Calculated properties

When PtPdNiSi6 (Imm2) is calculated with optB88-vdW, the volume is 15.9 Å³ per atom.